[r2SCAN] ScInSi (space group Cmcm): formation energy = -0.48 eV per atom
[r2SCAN+rVV10] ScPdAs (space group P63mc): formation energy = -1.15 eV per atom
[r2SCAN] YTh3N5 (space group P3m1): formation energy = -1.78 eV per atom
[PBE] Y2OsBI (space group P-6m2): formation energy = -0.64 eV per atom
[HSE06+D3] ZnIn2TeS3 (space group P2/m): formation energy = -0.67 eV per atom
[r2SCAN+rVV10] BaMgSbF (space group P4/nmm): formation energy = -2.22 eV per atom
[r2SCAN+rVV10] full-Heusler Ru2TiSi: formation energy = -0.98 eV per atom
[PBEsol] SrCuSi (space group P63/mmc): formation energy = -0.35 eV per atom
[r2SCAN] BaAl2Si2 (space group I4/mmm): formation energy = -0.36 eV per atom
[r2SCAN] CdIr2Se4 (space group Fd-3m): formation energy = -0.48 eV per atom
[r2SCAN] Mg2Au3PaO6 (space group C2/m): formation energy = -2.12 eV per atom
[r2SCAN] YGeBr (space group P4/nmm): formation energy = -1.32 eV per atom
[r2SCAN+rVV10] Li3TaS4 (space group I-42m): formation energy = -1.28 eV per atom
[PBEsol] YRu2P2 (space group I4/mmm): formation energy = -1.12 eV per atom
[r2SCAN] Sr3H2(BH4)2F2 (space group P-1): formation energy = -1.14 eV per atom
[PBE] LaYRu3Ir (space group P-3m1): formation energy = -0.34 eV per atom